Computed values

- elementary step CH3CCHCCH3* → CH3CCHCCH2* + H* on the Al/Cu-terminated θ-CuAl2(101) surface: RPBE//rev-vdW-DF2 (remark: the surface itself rearranges) activation energy from the adsorbed reactant 1.09 eV
- reaction Co(acac)3* → Co(CH3C(O)CHC(CH2)O)(acac)2* + H* on Si-terminated CoSi2(111) precovered with 5.4 Cl per nm², 1.49 nm² cell, acac: acetylacetonate: rev-vdW-DF2 (remark: this method missed its lab check on clean surfaces' barriers) activation energy from the adsorbed reactant 0.94 eV, transition-state destabilisation relative to the clean surface, both energies referenced to the gas (positive = less stable) -0.13 eV
- the reaction Mo((CH3)3CN)2(N(CH3)2)2* → Mo((CH3)3CN)2(CH3NCH2)(N(CH3)2)* + H* on Mo(110) precovered with 9.1 CO per nm², 1.75 nm² cell: optB88-vdW//rev-vdW-DF2 (remark: the same calculation in rev-vdW-DF2 missed its lab check on clean surfaces' barriers) activation energy from the adsorbed reactant 0.40 eV
- step AlH2(CH3)* → AlH2* + CH3* on the (001) surface of η2-CuAl (b < c < a) with Al/Cu termination: RPBE//rev-vdW-DF2 activation energy from the adsorbed reactant 0.96 eV, transition-state energy relative to the gas-phase reactant -0.76 eV
- the reaction Ir(cod)(Cp)* → Ir(Cp)* + cod* on Ir(211) precovered with 1.6 (Cp) per nm², 1.82 nm² cell, cod: 1,5-cyclooctadiene: rev-vdW-DF2 (remark: this method missed its lab check on clean surfaces' barriers; an adsorbate's ring lies on the surface, and has nearly left its metal; the barrier may be far too high, as the path may not begin at the reactant's lowest pose; the path may rise further; only an estimate, as no saddle converged) activation energy from the adsorbed reactant 2.77 eV
- bond-breaking step that turns adsorbed AlF3 into adsorbed AlF2 plus fluorine adatom on Al/Ru-terminated RuAl(110): rev-vdW-DF2 (remark: this method missed its lab check) activation energy from the adsorbed reactant 0.59 eV, transition-state energy relative to the gas-phase reactant -1.07 eV
- the reaction CH2CHCHC* → CHCHCHC* + H* on Si-terminated HfSi(210) (axes b < c < a): RPBE//rev-vdW-DF2 activation energy from the adsorbed reactant 1.19 eV
- dissociation of adsorbed CH2 into CH* and H* on Al-terminated NiAl(100): RPBE//rev-vdW-DF2 activation energy from the adsorbed reactant 1.71 eV
- reaction Ru(cymene)(chd)* → Ru(cymene)* + chd* on Ru(10-15) precovered with 0.6 cymene per nm², 1.69 nm² cell, chd: 1,3-cyclohexadiene, cymene: p-cymene: rev-vdW-DF2 (remark: this method missed its lab check on clean surfaces' barriers; an adsorbate's ring lies on the surface, and has nearly left its metal; it may split as it lands; the barrier may be far too high, as the path may not begin at the reactant's lowest pose; the layer rearranges into a higher form than its reference, and a lower one may exist; close to its periodic image, so may depend on the cell's size; the search may have missed a lower arrangement of the layer) activation energy from the adsorbed reactant 0.94 eV
- *CH2CNH → *CHCNH + *H over Pt(111): optB88-vdW//rev-vdW-DF2 (remark: the same calculation in rev-vdW-DF2 missed its lab check) activation energy from the adsorbed reactant 0.81 eV, transition-state energy relative to the gas-phase reactant -1.09 eV
- Rh(211) surface step N2H4(a) → NH2NH(a) + H(a) (1.7 MeCp/nm² preadsorbed), 1.78 nm² cell: r2SCAN+rVV10//rev-vdW-DF2 (remark: the same calculation in rev-vdW-DF2 missed its lab check on clean surfaces' barriers; the layer has a lower arrangement that the search missed; the slab's lower magnetic state isn't used) activation energy from the adsorbed reactant 0.70 eV, activation barrier for the back reaction starting from separately adsorbed products 1.20 eV
- chlorine transfer to the surface (Ti(CH3)Cl3* → Ti(CH3)Cl2* + Cl*) on Si-terminated C54-TiSi2(111) with an initial H adatom density of 17.6 nm⁻², 1.36 nm² cell: optB88-vdW//rev-vdW-DF2 (remark: the same calculation in rev-vdW-DF2 missed its lab check on clean surfaces' barriers; the surface itself rearranges; the layer rearranges into a higher form than its reference, and a lower one may exist; it may split as it lands; the layer has a lower arrangement that the search missed; the barrier may be far too high, as the path may not begin at the reactant's lowest pose; the saddle has no imaginary mode on a rigid slab; the search may have missed a lower arrangement of the layer; may include a further rebuilding of the surface) activation energy from the adsorbed reactant 0.88 eV
- dissociation of adsorbed Ir(CH2CHCH2) into adsorbed Ir(CH2CHCH) and adsorbed H on the Si-terminated (011) surface of IrSi (b < a < c setting) precovered with 2.5 Cl per nm², 1.57 nm² cell: optB88-vdW//rev-vdW-DF2 (remark: the same calculation in rev-vdW-DF2 missed its lab check on clean surfaces' barriers; the barrier may be too low, as DFT didn't follow the whole path) activation energy from the adsorbed reactant 1.96 eV, activation barrier for the back reaction starting from separately adsorbed products 1.22 eV, transition-state destabilisation relative to the clean surface, both energies referenced to the gas (positive = less stable) 0.10 eV
- SiH3CH3* → SiH2CH3* + H* step on CsCl-type RuSi(110) with Ru/Si termination and a tmm precoverage of 2.1 nm⁻², 0.97 nm² cell, tmm: trimethylenemethane: rev-vdW-DF2 (remark: this method missed its lab check on clean surfaces' barriers; it may split as it lands) activation energy from the adsorbed reactant 0.44 eV
- Mo(NH)(PF3)4* dissociation to Mo(PF3)4* + NH* on β-Mo2N(001) (Mo/N termination): optB88-vdW//rev-vdW-DF2 (remark: the same calculation in rev-vdW-DF2 missed its lab check; a bond is so stretched that an adsorbate may be little more than its pieces; further bonds break past the saddle) activation energy from the adsorbed reactant 0.46 eV
- the reaction H2O* → OH* + H* on Al-terminated Ni2Al3(10-11): optB88-vdW//rev-vdW-DF2 (remark: the same calculation in rev-vdW-DF2 missed its lab check) activation energy from the adsorbed reactant 0.22 eV, transition-state energy relative to the gas-phase reactant -0.51 eV